r2SCAN+U shifted to the HSE06 gap run on RbCaVF6 (Imma) finished: refractive index in the long-wavelength limit = 1.46, ε_inf = 2.14, n(589 nm) = 1.47, zero-frequency electronic birefringence Δn(0) = 0.047, Δn at 589 nm = 0.050, constringence = 77
r2SCAN with spin–orbit coupling run on rhombohedral La₂H₄Po (R3̄m) finished: energy separation of the spin-split valence bands = 0.00 meV, VB spin-splitting coefficient α = 0.00 eV Å, SOC-induced conduction-band spin splitting = 0.00 meV, linear spin-splitting coefficient of the conduction band = 0.00 eV Å